Calculated properties

1. Al3CoMn2 [P4/mmm, no. 123]: DFT-r2SCAN ⟨q_Bader⟩(Mn) -0.51 e, ⟨q_Bader⟩(Co) -2.39 e, ⟨q_Bader⟩(Al) 1.14 e
2. RuLaAs2 [I4/mmm, no. 139]: DFT-r2SCAN hyperbolic spectral bandwidth Δ(ħω) 0.00 eV, average interband dielectric loss factor ε″ over the 800–2500 nm band 28